First-principles data

Crystal  Symmetry  System  Method  Remark  Result
Rh6CaGe3Sb  P-6m2  -  r2SCAN  -  unit-cell parameter a 7.313 Å; unit-cell parameter c 3.834 Å
CaZn2TeO6  R3  -  SevenNet-0 (machine-learned potential)  -  polycrystalline shear modulus in the Voigt-Reuss-Hill approximation 46.43 GPa; Young's modulus E in the Hill approximation 124.0 GPa; elastic stiffness c11 208.6 GPa; elastic stiffness c12 113.0 GPa; elastic stiffness c13 79.76 GPa; elastic stiffness c33 177.1 GPa
Pd2K4Te3Se  Cm  -  HSE06  -  calculated electronic band gap 1.66 eV
Ti8C4NO3  R-3m  neutral point defect V(O), supercell of 32 atoms  r2SCAN  -  DOS near E_F (about ±0.4 eV) 0.366 states/eV per atom
Co11Ir3  P-6m2  -  r2SCAN  -  DOS near E_F (about ±0.4 eV) 0.916 states/eV per atom; spin polarization around the Fermi energy -46.37 %; maximum local spin moment 2.000 μB
In2CuPd9  P4/mmm  neutral point defect V(Pd) (site 1 of 4), 24 atoms per supercell, pure elements as reference  WC  doubtful: it includes the strain energy of another functional's geometry  defect formation energy 1.45 eV
Al3CuAg  I4mm  (110) facet, 5.9 Å thick layer  HSE06  -  DOS near E_F (about ±0.2 eV) 0.390 states/eV per atom
IrBa  P63/mmc  -  WC  -  DOS near E_F (about ±0.2 eV) 0.385 states/eV per atom; mean carrier speed at the Fermi energy 6.944 10⁵ m/s
Hf2ZrPt3Al3  Amm2  -  HISS+SOC  doubtful: it includes the strain energy of another functional's geometry  ΔH_mix relative to HfPtAl (P-62m) and ZrPtAl (P-62m) 4.943 meV/atom
Bi3SbS8  Cm  -  r2SCAN+D3(BJ)  -  calculated electronic band gap 1.36 eV
AgCuSc2O4  P2/m  -  r2SCAN  -  average volume per atom 13.4 Å³/atom
Zn4TaZr5  P4/mmm  neutral point defect V(Zr) (site 1 of 3), supercell of 40 atoms  r2SCAN  -  mean outward relaxation of the nearest neighbours around the defect -0.136 Å; largest host-atom relaxation distance 0.244 Å
CdO  -  (101)-cut slab, approx. thickness 10 Å, Zn instead of the outermost Cd  HSE06  -  ionisation energy 6.60 eV
HgNiF6  R-3  point defect Ir(Ni), substitution level 1/4  PBEsol  -  net spin magnetization integrated over the cell 1 μB; maximum local spin moment 0.634 μB
K2SrZn2S4  C2/m  neutral K vacancy, 27-atom cell  PBEsol  doubtful  net spin magnetization integrated over the cell 0.329 μB; maximum local spin moment 0.037 μB
In5As2Sb3  Cm  -  PBEsol  -  compression modulus 47 GPa